compound & system & functional & shortest O-Ir contact [Å] & net atomic charge of the O solute from Bader analysis [e] & solute-induced expansion normal to the boundary (relative to the clean boundary) [Å] \\
\hline
O impurity in a Σ3 [1-10](112) symmetric tilt boundary of FCC Ir & interstitial solute, areal density 1.38 nm⁻² & r²SCAN & 1.89 & -0.91 & 0.11 \\